DFT results

Zn$_3$Hg$_2$MgSe$_6$ (Pmm2)
functional: DFT (PBEsol)
formation enthalpy: -0.6 eV/atom

GeSb$_2$Te$_4$ (GST124) (I$\bar{4}$m2)
functional: r2SCAN meta-GGA
formation enthalpy: 0.0 eV/atom
measured: GeSb2Te4 (phase not stated): formation enthalpy = -92 kJ/mol

MnGeF$_4$ (R$\bar{3}$m)
functional: rVV10
formation enthalpy: -2.2 eV/atom

Au$_2$PtSc (P4/mmm)
functional: r2SCAN meta-GGA
formation enthalpy: -0.7 eV/atom